Task: estimate the SevenNet-l3i5 (machine-learned potential) result for orthorhombic RuPtO₄ [Cmmm, #65] (remark: without LO-TO splitting).
Answer: maximum zone-center phonon frequency (no LO-TO splitting) 728 cm^-1

Task: estimate the PET-OMAD-S+D3(BJ) (machine-learned potential) result for orthorhombic In₅Al₂SbAs₆ [Imm2, #44] (remark: without LO-TO splitting).
Answer: maximum zone-center phonon frequency (no LO-TO splitting) 350 cm^-1

Q: What does DFT-r2SCAN give for trigonal Si₂CGe [P3m1, #156] (remark: without LO-TO splitting)?
A: The maximum zone-center phonon frequency (no LO-TO splitting) is 720 cm^-1.

Task: estimate the CHGNet 0.3.0 (machine-learned potential) result for tetragonal InGa₂N₃ [I4̄m2, #119] ((001) in-plane biaxial strain of -2%) (remark: without LO-TO splitting).
Answer: maximum zone-center phonon frequency (no LO-TO splitting) 590 cm^-1

Task: estimate the AIREBO (force field) result for diamond (C) (remark: without LO-TO splitting).
Answer: maximum zone-center phonon frequency (no LO-TO splitting) 1628 cm^-1
Experimentally, it has a highest zone-centre phonon of 1332 cm⁻¹ (diamond, single crystal, Raman).

Q: What does SevenNet-0+D3(BJ) (machine-learned potential) give for tetragonal SrPbHf₂O₆ [P4/mmm, #123] (remark: without LO-TO splitting)?
A: The maximum zone-center phonon frequency (no LO-TO splitting) is 779 cm^-1.

Q: What does DFT-PBEsol give for TaGe [F-43m] (remark: without LO-TO splitting)?
A: The maximum zone-center phonon frequency (no LO-TO splitting) is 243 cm^-1.

Task: estimate the MACE-MPA-0 (machine-learned potential) result for hexagonal CuMgO₂ [P6̄m2, #187] (remark: without LO-TO splitting).
Answer: maximum zone-center phonon frequency (no LO-TO splitting) 496 cm^-1